Simulation summary

low-density amorphous structure of InGaZnO4 at 5.24 grams per cubic centimetre, O atom (bonded to 3 In; 3.42 Å from the defect) at an O vacancy (charge 0; the missing O was bonded to 2 In and 1 Ga; nearest metals In at 1.7 Å, In at 1.8 Å, Ga at 2.2 Å, Ga at 2.9 Å and In at 3.4 Å)
functional: HSE06 on r²SCAN geometries
remark: such values missed their lab check; a learned potential made the glass
¹⁷O C_Q: 5.98 MHz